First-principles data

r2SCAN+rVV10 predicts that MnCuZnP2 (space group P2_1/c) has a calculated band gap of 0.00 eV.